First-principles data

formula, space group, case, method, result
Li6Sr5, Cmmm, "wavelength: 555, thickness: 10", PBEsol, "minimum plasma frequency over polarization directions 2.95 eV; E_p,mid/E_p,max of the three principal plasma energies 0.82; power reflection coefficient at 555 nm 80 %; quasi-static Q_LSPR (−ε_1/ε_2) at 555 nm 2.96; CIELAB lightness 91; color coordinate a* -1"
2H-tantalum diselenide, -, "wavelength: 775, thickness: 10", r2SCAN, "minimum plasma frequency over polarization directions 1.06 eV; E_p,mid/E_p,max of the three principal plasma energies 1; photon-energy span of the optically clear window above the lowest-lying plasmon mode 0.50 eV; power reflection coefficient at 775 nm 24 %; quasi-static Q_LSPR (−ε_1/ε_2) at 775 nm 0.00; CIELAB lightness 59"
Tm6Ni2Sn, Immm, "wavelength: 430, thickness: 10", r2SCAN, "minimum plasma frequency over polarization directions 1.55 eV; E_p,mid/E_p,max of the three principal plasma energies 0.97; power reflection coefficient at 430 nm 49 %; quasi-static Q_LSPR (−ε_1/ε_2) at 430 nm 0.10; CIELAB lightness 77; color coordinate a* 1"
Sc4Zn, I4/mmm, "wavelength: 633, thickness: 10", PBEsol, "minimum plasma frequency over polarization directions 2.39 eV; E_p,mid/E_p,max of the three principal plasma energies 1; power reflection coefficient at 633 nm 50 %; quasi-static Q_LSPR (−ε_1/ε_2) at 633 nm 0.06; CIELAB lightness 76; color coordinate a* 1"
Zr6MnTe2, P-62m, "wavelength: 633, thickness: 10", r2SCAN, "minimum plasma frequency over polarization directions 1.59 eV; E_p,mid/E_p,max of the three principal plasma energies 0.43; power reflection coefficient at 633 nm 56 %; quasi-static Q_LSPR (−ε_1/ε_2) at 633 nm 0.00; CIELAB lightness 79; color coordinate a* 0.00"
LiY3Te4, I4/mmm, "wavelength: 633, thickness: 10", PBEsol, "minimum plasma frequency over polarization directions 2.78 eV; E_p,mid/E_p,max of the three principal plasma energies 1; photon-energy span of the optically clear window above the lowest-lying plasmon mode 0.00 eV; power reflection coefficient at 633 nm 23 %; quasi-static Q_LSPR (−ε_1/ε_2) at 633 nm 0.00; CIELAB lightness 56"
Sc5S6, C2/m, -, r2SCAN, "minimum plasma frequency over polarization directions 3.76 eV; E_p,mid/E_p,max of the three principal plasma energies 0.84; solar absorption efficiency of a flat surface 52 %; visible light transmittance of a film 10 nm thick 88 %; quasi-static Q_LSPR (−ε_1/ε_2) at 633 nm 0.02; power reflection coefficient at 633 nm 19 %"
rock-salt ScS, Fm-3m, -, r2SCAN, "minimum plasma frequency over polarization directions 6.70 eV; E_p,mid/E_p,max of the three principal plasma energies 1; solar absorption efficiency of a flat surface 25 %; visible light transmittance of a film 200 nm thick 0.00 %; quasi-static Q_LSPR (−ε_1/ε_2) at 555 nm 1.92; power reflection coefficient at 555 nm 68 %"
Tm3Sb, P4_2/n, "wavelength: 633, thickness: 10", PBEsol, "minimum plasma frequency over polarization directions 1.17 eV; E_p,mid/E_p,max of the three principal plasma energies 0.56; power reflection coefficient at 633 nm 49 %; quasi-static Q_LSPR (−ε_1/ε_2) at 633 nm 0.095; CIELAB lightness 73; color coordinate a* 2"
ZrNb3C4, R-3m, "wavelength: 633, thickness: 10", r2SCAN, "minimum plasma frequency over polarization directions 5.34 eV; E_p,mid/E_p,max of the three principal plasma energies 1; power reflection coefficient at 633 nm 43 %; quasi-static Q_LSPR (−ε_1/ε_2) at 633 nm 0.10; CIELAB lightness 66; color coordinate a* 7"
HgSbP, R3m, -, r2SCAN, "minimum plasma frequency over polarization directions 1.65 eV; E_p,mid/E_p,max of the three principal plasma energies 0.73; solar absorption efficiency of a flat surface 58 %; visible light transmittance of a film 10 nm thick 23 %; quasi-static Q_LSPR (−ε_1/ε_2) at 633 nm 0.00; power reflection coefficient at 633 nm 44 %"
Sr3Ta4O12, Im-3m, -, r2SCAN, "minimum plasma frequency over polarization directions 3.80 eV; E_p,mid/E_p,max of the three principal plasma energies 1; solar absorption efficiency of a flat surface 46 %; visible light transmittance of a film 10 nm thick 98 %; quasi-static Q_LSPR (−ε_1/ε_2) at 633 nm 0.00; power reflection coefficient at 633 nm 28 %"
Y5Bi4Se, I4/m, -, r2SCAN+rVV10, "minimum plasma frequency over polarization directions 3.07 eV; E_p,mid/E_p,max of the three principal plasma energies 0.97; solar absorption efficiency of a flat surface 61 %; visible light transmittance of a film 10 nm thick 33 %; quasi-static Q_LSPR (−ε_1/ε_2) at 633 nm 0.00; power reflection coefficient at 633 nm 39 %"
MnPtSb, F-43m, -, r2SCAN, "minimum plasma frequency over polarization directions 5.29 eV; E_p,mid/E_p,max of the three principal plasma energies 1; solar absorption efficiency of a flat surface 50 %; visible light transmittance of a film 10 nm thick 46 %; quasi-static Q_LSPR (−ε_1/ε_2) at 633 nm 0.00; power reflection coefficient at 633 nm 25 %"
Co2ZnSi, P4/mmm, "wavelength: 555, thickness: 200", PBEsol, "minimum plasma frequency over polarization directions 4.22 eV; E_p,mid/E_p,max of the three principal plasma energies 0.85; power reflection coefficient at 555 nm 50 %; quasi-static Q_LSPR (−ε_1/ε_2) at 555 nm 0.02; CIELAB lightness 77; color coordinate a* -1"
Li5Ni3N3, P-62m, -, r2SCAN, "minimum plasma frequency over polarization directions 1.23 eV; E_p,mid/E_p,max of the three principal plasma energies 0.14; solar absorption efficiency of a flat surface 54 %; visible light transmittance of a film 10 nm thick 64 %; quasi-static Q_LSPR (−ε_1/ε_2) at 633 nm 0.23; power reflection coefficient at 633 nm 46 %"
Sc5MgIn3, P63/mcm, "wavelength: 633, thickness: 10", PBEsol, "minimum plasma frequency over polarization directions 1.63 eV; E_p,mid/E_p,max of the three principal plasma energies 0.57; power reflection coefficient at 633 nm 48 %; quasi-static Q_LSPR (−ε_1/ε_2) at 633 nm 0.00; CIELAB lightness 74; color coordinate a* 0.00"
Er4Sb3Te, Pmmm, -, r2SCAN+D4, "minimum plasma frequency over polarization directions 3.61 eV; E_p,mid/E_p,max of the three principal plasma energies 0.99; solar absorption efficiency of a flat surface 62 %"
ScTi2O5, C2/c, "wavelength: 633, thickness: 10", PBEsol, "minimum plasma frequency over polarization directions 1.38 eV; E_p,mid/E_p,max of the three principal plasma energies 0.84; photon-energy span of the optically clear window above the lowest-lying plasmon mode 0.29 eV; power reflection coefficient at 633 nm 10 %; quasi-static Q_LSPR (−ε_1/ε_2) at 633 nm 0.00; CIELAB lightness 42"
anti-ThCr2Si2-type La2BiO2, -, -, r2SCAN, "minimum plasma frequency over polarization directions 0.16 eV; E_p,mid/E_p,max of the three principal plasma energies 1; solar absorption efficiency of a flat surface 52 %; visible light transmittance of a film 200 nm thick 48 %; quasi-static Q_LSPR (−ε_1/ε_2) at 555 nm 0.00; power reflection coefficient at 555 nm 10 %"
Y4ZnTe3, Cmcm, "wavelength: 633, thickness: 10", r2SCAN+rVV10, "minimum plasma frequency over polarization directions 0.94 eV; E_p,mid/E_p,max of the three principal plasma energies 0.98; power reflection coefficient at 633 nm 38 %; quasi-static Q_LSPR (−ε_1/ε_2) at 633 nm 0.00; CIELAB lightness 61; color coordinate a* 7"
NaAg2Te2, P-3m1, -, r2SCAN, "minimum plasma frequency over polarization directions 1.89 eV; E_p,mid/E_p,max of the three principal plasma energies 1; solar absorption efficiency of a flat surface 66 %; visible light transmittance of a film 10 nm thick 92 %; quasi-static Q_LSPR (−ε_1/ε_2) at 633 nm 0.00; power reflection coefficient at 633 nm 10 %"
V5GaC2, Immm, "wavelength: 633, thickness: 10", r2SCAN, "minimum plasma frequency over polarization directions 2.48 eV; E_p,mid/E_p,max of the three principal plasma energies 0.97; power reflection coefficient at 633 nm 55 %; quasi-static Q_LSPR (−ε_1/ε_2) at 633 nm 0.00; CIELAB lightness 78; color coordinate a* 1"
TlSn2Se3, Immm, -, r2SCAN+rVV10, "minimum plasma frequency over polarization directions 3.66 eV; E_p,mid/E_p,max of the three principal plasma energies 0.73; solar absorption efficiency of a flat surface 50 %; visible light transmittance of a film 10 nm thick 16 %; quasi-static Q_LSPR (−ε_1/ε_2) at 633 nm 0.00; power reflection coefficient at 633 nm 49 %"
Ni6GaAs, P4/mmm, "wavelength: 1240, thickness: 10", r2SCAN, "minimum plasma frequency over polarization directions 2.02 eV; E_p,mid/E_p,max of the three principal plasma energies 1; power reflection coefficient at 1240 nm 69 %; quasi-static Q_LSPR (−ε_1/ε_2) at 1240 nm 0.00; CIELAB lightness 86; color coordinate a* -1"
Ba2YCu2CoO7, Ima2, "wavelength: 633, thickness: 10", r2SCAN, "minimum plasma frequency over polarization directions 0.11 eV; E_p,mid/E_p,max of the three principal plasma energies 0.98; power reflection coefficient at 633 nm 17 %; quasi-static Q_LSPR (−ε_1/ε_2) at 633 nm 0.00; CIELAB lightness 46; color coordinate a* 4"
LaSc2S4, Cmcm, -, r2SCAN, "minimum plasma frequency over polarization directions 1.53 eV; E_p,mid/E_p,max of the three principal plasma energies 0.45; solar absorption efficiency of a flat surface 73 %; visible light transmittance of a film 200 nm thick 39 %; quasi-static Q_LSPR (−ε_1/ε_2) at 555 nm 0.00; power reflection coefficient at 555 nm 17 %"
Sc5S7, C2/m, "wavelength: 633, thickness: 10", PBEsol, "minimum plasma frequency over polarization directions 1.04 eV; E_p,mid/E_p,max of the three principal plasma energies 0.50; power reflection coefficient at 633 nm 26 %; quasi-static Q_LSPR (−ε_1/ε_2) at 633 nm 0.00; CIELAB lightness 63; color coordinate a* -3"
Sc4PSe3, Cmmm, "wavelength: 633, thickness: 10", PBEsol, "minimum plasma frequency over polarization directions 3.50 eV; E_p,mid/E_p,max of the three principal plasma energies 0.94; power reflection coefficient at 633 nm 25 %; quasi-static Q_LSPR (−ε_1/ε_2) at 633 nm 0.00; CIELAB lightness 57; color coordinate a* 0.00"
Ca4LaTe5, I4/mmm, -, r2SCAN, "minimum plasma frequency over polarization directions 0.68 eV; E_p,mid/E_p,max of the three principal plasma energies 1; solar absorption efficiency of a flat surface 77 %; visible light transmittance of a film 10 nm thick 87 %; quasi-static Q_LSPR (−ε_1/ε_2) at 633 nm 0.00; power reflection coefficient at 633 nm 16 %"
MgCuSn, F-43m, -, r2SCAN, "minimum plasma frequency over polarization directions 7.11 eV; E_p,mid/E_p,max of the three principal plasma energies 1; solar absorption efficiency of a flat surface 32 %; visible light transmittance of a film 10 nm thick 69 %; quasi-static Q_LSPR (−ε_1/ε_2) at 633 nm 1.15; power reflection coefficient at 633 nm 52 %"
Y3MgAl, Cmcm, "wavelength: 555, thickness: 200", PBEsol, "minimum plasma frequency over polarization directions 1.93 eV; E_p,mid/E_p,max of the three principal plasma energies 0.97; power reflection coefficient at 555 nm 55 %; quasi-static Q_LSPR (−ε_1/ε_2) at 555 nm 0.13; CIELAB lightness 78.7; color coordinate a* 0.00"